{"compound": "ZrAgAl", "space_group": "P-6m2, #187", "system": "(11-20)-oriented surface, 9.0 Å slab", "method": "DFT-LDA", "density of electronic states g(E) within roughly 0.2 eV on either side of the Fermi level [states/eV per atom]": 1.004}